Computed values

* Li-In co-doped h-BN-like ZnO (16.7% Li, 16.7% In of cation sites), constrained to be planar, relaxed lattice parameters and positions (zero stress), one Zn32Li8In8O48 SQS, no configurational averaging: r2SCAN+rVV10 (remark: the same calculation in HSE06 missed its lab check) theoretical band gap Eg (counting any defect levels) 0.62 eV
* Hf0.5Zr0.5O2:Zn (Pca2₁, 3.12% cation-site substitution, 1.56% of O sites vacant for charge balance), in-plane cell vectors of the polar phase's (111) plane scaled by +2% biaxial strain, own orientation of lowest energy, one special quasi-random Zr16Hf15ZnO63 cell: r2SCAN+rVV10 (remark: not checked against measurements) theoretical band gap Eg (counting any defect levels) 3.95 eV
* ZrO2:Nd (Pca2₁, 6.25% cation-site substitution, 1.56% of O sites vacant for charge balance), (111) film, +2% biaxial strain, one Zr30Nd2O63 SQS: r2SCAN+rVV10 (remark: not checked against measurements; 4f levels left out) theoretical band gap Eg (counting any defect levels) 3.81 eV
* 4-layer stack of MoSi2N4 in AbBcBbA CaAbAaC AbBcBbA BcCaCcB stacking, stacking listed bottom to top, anions in uppercase: r2SCAN+rVV10 (remark: not checked against measurements) theoretical band gap Eg 1.61 eV
* a parallel bilayer of Bi2SeTe2 in AbCaB CaBcA stacking, sites lettered from the bottom, anions in capitals: HSE06 on r2SCAN+rVV10 geometries (remark: not checked against measurements) theoretical band gap Eg 1.01 eV
* Hf0.5Zr0.5O2:Ce (Pca2₁, Ce on 12.5% of cation sites), in-plane cell vectors of the polar phase's (001) plane scaled by +2% biaxial strain, own orientation of lowest energy, one special quasi-random Hf14Zr14Ce4O64 cell: HSE06 on r2SCAN+rVV10 geometries (remark: not checked against measurements) theoretical band gap Eg (counting any defect levels) 3.80 eV
* polar Pca2₁ phase of Hf0.5Zr0.5O2 with 6.25 cat.% Ba and 12.5 cat.% Nb, zero stress, one Hf13Zr13Nb4Ba2O64 SQS supercell, best unconstrained minimum-energy path found for switching 32 f.u.: HSE06 on r2SCAN+rVV10 geometries (remark: the saddle is unconfirmed) theoretical band gap Eg (at the transition state) 4.34 eV
* zinc blende ZnO doped with Si on 2.08% of cation sites, charge-compensated by cation vacancies on 2.08% of cation sites, relaxed lattice parameters and positions (zero stress), one Zn46SiO48 SQS, no configurational averaging: r²SCAN (remark: the same calculation in HSE06 missed its lab check) theoretical band gap Eg (counting any defect levels) 1.04 eV
* zinc blende ZnS doped with 33.3% Mg on the cation sites, relaxed lattice parameters and positions (zero stress), one Zn32Mg16S48 SQS, no configurational averaging: HSE06 on r2SCAN+rVV10 geometries (remark: this method missed its lab check) theoretical band gap Eg (counting any defect levels) 3.74 eV
* wurtzite GaN with Lu on 33.3% of the cation sites, (0001) film at 0% biaxial strain, one quasi-random Ga32Lu16N48 cell, lowest unconstrained path found for polarization reversal in 48 formula units: HSE06 on r2SCAN+rVV10 geometries theoretical band gap Eg (at the transition state) 2.87 eV
* HfO2:La (Pca2₁, 12.5% cation-site substitution, 3.12% of O sites vacant for charge balance), in-plane cell vectors of the polar phase's (001) plane scaled by -2% biaxial strain, own orientation of lowest energy, one special quasi-random Hf28La4O62 cell: r2SCAN+rVV10 (remark: not checked against measurements) theoretical band gap Eg (counting any defect levels) 4.40 eV
* polar orthorhombic (Pca21) HfO2 with Y on 6.25% of the cation sites and V on 6.25% of the cation sites, stress-free, one quasi-random Hf28Y2V2O64 cell: HSE06 (remark: not checked against measurements) theoretical band gap Eg (counting any defect levels) 3.52 eV